{"formula": "orthorhombic chrome carbide", "sg": "Pnma", "expt.": "band gap = 0 eV (metallic, no gap)", "xc": "r²SCAN", "computed E_g [eV]": 0.00}
{"formula": "Be15Al4O21", "sg": "Cm", "xc": "PBE0", "computed E_g [eV]": 9.65}
{"formula": "monoclinic Ca4TiO5", "sg": "C2/m", "xc": "r²SCAN+U", "computed E_g [eV]": 1.24}
{"formula": "tetragonal Ti7Mn8Sn5", "sg": "I4/m", "xc": "r²SCAN", "computed E_g [eV]": 0.00}
{"formula": "tetragonal Mn4NiCu4", "sg": "I4/mmm", "xc": "r²SCAN", "computed E_g [eV]": 0.00}
{"formula": "monoclinic YNiCoO4", "sg": "P21/m", "xc": "r²SCAN+U", "computed E_g [eV]": 1.65}
{"formula": "tetragonal Zr2TaNb2Mn6Fe2Al2", "sg": "I-4", "xc": "r²SCAN", "computed E_g [eV]": 0.00}
{"formula": "monoclinic Bi2NbO5", "sg": "P2/m", "xc": "r²SCAN+rVV10", "computed E_g [eV]": 0.84}
{"formula": "trigonal AgGeAsO6", "sg": "P312", "xc": "r²SCAN", "computed E_g [eV]": 0.60}
{"formula": "monoclinic Sr4Sb2O9", "sg": "P21/c", "xc": "HSE06", "computed E_g [eV]": 3.19}
{"formula": "monoclinic zinc tetraphosphide", "sg": "P21/c", "xc": "r²SCAN", "computed E_g [eV]": 0.30}
{"formula": "monoclinic Ba3SrCa4Si4", "sg": "Pm", "xc": "HSE06", "computed E_g [eV]": 0.69}